Calculated properties

When AlGaSb2(001) covered by Ag is calculated with r2SCAN with HSE06 band edges (remark: this method failed a lab check: a barrier's change between two contacts on one III–V crystal; this method failed a lab check: a barrier's change between two nitrides or other such compounds on Si or Ge), the electron injection barrier is 0.54 eV and the hole injection barrier is 0.30 eV.
When Bi substituting for Si at the C49-TiSi2(131)/Si(111) interface (incorporated dose: 1.3x10^14 at/cm2) is calculated with HSE06 (remark: an idealized interface; the same calculation in r2SCAN failed its lab check), the E(Si site, interior of Si) − E(main interface site) is 1.24 eV, the energy for Si-site substitution in the third atomic layer of Si with respect to the main interfacial site is 0.02 eV, the energy difference ΔE for Si-site substitution in the first Si atomic layer, measured from the main interface site is 0.00 eV and the E_bulk − E_interface for a substitutional dopant on the Si site of C49-TiSi2, with E_interface taken at the main interface site is 2.42 eV.
We ran r2SCAN+rVV10 on NbPd3(001) deposited on GaAs(110) and found that its closest atomic contact across the interface is 2.38 Å and its interfacial dipole shift is 0.51 eV.
We ran r2SCAN with HSE06 band edges on c-BN(001) covered by NiZn (remark: this method failed its lab check) and found that its electron injection barrier is 3.69 eV and its hole injection barrier is 2.09 eV.
We ran r2SCAN+rVV10 on TiN(100) deposited on LaH2(111) and found that its work of separation is 1.14 J/m^2, its closest atomic contact across the interface is 1.95 Å and its CPD is 0.27 eV.
We ran r2SCAN+rVV10 with HSE06 band edges on the W(100)/1L SnSe junction (remark: the sheet didn't stay whole; this method failed a lab check: a barrier's change between two contacts, against spectra) and found that its electron injection barrier is 0.779 eV and its hole injection barrier is 0.767 eV.
We ran r2SCAN+rVV10 on Pna21 CdP2(100) on Pnma NdGaO3(100) and found that its work of separation is 1.04 J/m^2, its closest atomic contact across the interface is 2.25 Å and its interfacial dipole shift is 0.20 eV.
When Rh(111) on Li2CO3(001) (zabuyelite structure) is calculated with r2SCAN+rVV10 (remark: this method failed a lab check: a work of adhesion's change between two substrates), the work of separation is 0.51 J/m^2, the min(W_sep, 2γ_metal) is 0.51 J/m^2 and the angle of contact is 144 deg.
When an AgAlS2(101)/MgSiAs2(101) junction, fit 2 is calculated with HSE06 (remark: this method missed its lab check), the valence band discontinuity ΔEv (positive if higher in AgAlS2) is -0.55 eV and the conduction band discontinuity ΔEc (positive if higher in AgAlS2) is 0.88 eV.
When the Co(10-10)/1L MoS2 junction is calculated with r2SCAN+rVV10 with HSE06 band edges (remark: this method failed a lab check: a barrier's change between two contacts, against spectra), the electron injection barrier is 0.706 eV and the hole injection barrier is 1.372 eV.
When Te segregated at the SiO2/Si(110) interface on the Si site, graded interface model (incorporated dose: 1.59x10^14 at/cm2) is calculated with r2SCAN (remark: another sort of site lies lower; energies inside the oxide are probably several eV too high; a lone dopant may differ; an idealized interface; this method failed its lab check), the E(Si site, interior of Si) − E(main interface site) is 0.99 eV, the substitutional impurity energy in the fifth atomic plane of silicon, referenced to the principal interfacial site is 1.02 eV, the energy difference ΔE for Si-site substitution in the first Si atomic layer, measured from the main interface site is 0.00 eV, the relative energy (Si site in the 2nd Si atomic layer vs. main interface site) is 0.61 eV, the substitutional site energy on the Si site at the interface, relative to the main interface site is 0.23 eV and the substitutional site energy on the O site at the interface, relative to the main interface site is -1.59 eV.
When MoN(10-11) deposited on BaCu2S2(100) is calculated with r2SCAN+rVV10, the closest atomic contact across the interface is 1.95 Å and the interfacial dipole shift is -0.68 eV.
We ran r2SCAN+rVV10 on AuSn4(110) deposited on CdBr2(0001) [4H polytype] (remark: this method failed a lab check: work of separation) and found that its work of separation is 0.22 J/m^2.
When a Ta3W/ZrO2 gate stack is calculated with r2SCAN (remark: a learned potential made the glass), the Φm of the separated electrode is 4.019 eV and the unrelaxed work of separation is 3.684 J/m^2.
We ran r2SCAN+rVV10 on Sc5Ge3(0001) deposited on ZrMo2O8(20-1) (remark: this method failed a lab check: work of separation) and found that its work of separation is 4.44 J/m^2.
When P-3m1 Ta2C(01-11) on P42/mnm MnO2(100) is calculated with r2SCAN+rVV10 (remark: this method failed a lab check: work of separation), the work of separation is 4.44 J/m^2.
We ran r2SCAN with HSE06 band edges on Ge(111) covered by TiSi2 and found that its electron injection barrier is 0.61 eV and its hole injection barrier is 0.04 eV.
When the Pd(111)/V-terminated V2AlC(0001) interface is calculated with r2SCAN+rVV10, the equilibrium interfacial distance d0 is 2.13 Å.
When the Al2Si2O7/GaN interface is calculated with dielectric-dependent PBE0 (remark: a learned potential made the glass), the calculated band gap of the dielectric is 8.555 eV.
We ran r2SCAN+rVV10 on Fm-3m Cu(111) on I-42m Cu2CdSiTe4(001) (remark: this method failed a lab check: work of separation) and found that its work of separation is 1.14 J/m^2.
When BaGeO3(001) deposited on tetragonal GeO2(100) is calculated with r2SCAN+rVV10, the work of separation is 0.96 J/m^2, the closest atomic contact across the interface is 1.94 Å and the interfacial dipole shift is -3.75 eV.
When PrPt2(110)/LaAsTe(001) is calculated with r2SCAN+rVV10 with HSE06 band edges (remark: this method failed a lab check: a barrier's change between two metals on one substrate; 4f levels left out), the electron injection barrier is -0.03 eV and the hole injection barrier is 0.48 eV.
We ran r2SCAN+rVV10 on Fm-3m Pd(111) on I-42d AgInSe2(101) and found that its closest atomic contact across the interface is 2.36 Å and its interfacial dipole shift is 0.21 eV.
When NbPd3(112) deposited on Rh(111) is calculated with r2SCAN+rVV10, the work of separation is 4.91 J/m^2, the closest atomic contact across the interface is 2.60 Å and the CPD is -0.21 eV.